Calculated properties

When V3C (Cmcm, no. 63) is calculated with PET-OMAD-S (machine-learned potential), the average volume per atom is 10.5 Å^3/atom.